Within HSE, MgCd2Te3 (Cc) is found to have an electron effective mass of 0.14 mₑ.
Within rev-vdW-DF2, HfCl₄ (P2/c, No. 13) is found to have an electron effective mass of 2.46 mₑ.
Within rMS-RPBEl, Cs₂KCr₃Te₆ (C2/m, No. 12) (remark: doubtful) is found to have an electron effective mass of 0.33 mₑ.
WSSe (Pm, No. 6) was studied in GLLB-SC, where its electron effective mass equals 0.54 mₑ.